Calculated properties

compound, symmetry, case, theory, ionization energy [eV]
(01-1) Nb2Cu3O8 surface, P-1, -, r2SCAN+U, 6.57
(010) ordered Mg0.75Cd0.25Se surface, Pmn2_1, -, r2SCAN meta-GGA, 6.44
(100) TlSe-type InTlTe2 surface, -, -, r2SCAN+rVV10, 5.52
(001) Au2MgO4 surface, I4_1/amd, -, r2SCAN+U+rVV10, 6.40
(0001) Sr2CaP2O8 surface, R-3m, -, r2SCAN meta-GGA, 4.45
(100) LaSb3O9 surface, Cmcm, -, r2SCAN meta-GGA, 7.11
(100) Cu2BaO2 surface, I4_1/amd, -, r2SCAN meta-GGA, 3.42
(130) CuLaBaTe3 surface, Cmcm, -, r2SCAN+rVV10, 4.29
(110) NbCuO3 surface, C2/m, -, r2SCAN+rVV10, 6.41
(001) Ni4PbO8 surface, P-1, -, r2SCAN meta-GGA, 4.64
WCl2, Cmce, (100) surface, r2SCAN meta-GGA, 6.87
(1-10) CuGd3O6 surface, P-1, -, r2SCAN meta-GGA, 5.83